DFT results

Formula  System  Theory  Remark  Lasting energy change (of the relaxed slab and whatever left it, at rest, over the untouched slab and the free projectile) [eV]
Cl/Si(100) at a coverage of 10.2 atoms/nm² (starting from the clean p(2×2) buckled-dimer surface)  one impact of a neutral 25 eV Ar atom, incident along the normal, aimed at a point 0.1 Å from the highest Si atom, on a line that passes 1.85 Å from Cl 1.0 Å above the top and 0.10 Å from Si at the top, slab at 0 K  r2SCAN+rVV10 on r2SCAN geometries  not checked against measurements; one trajectory, not a mean  1.91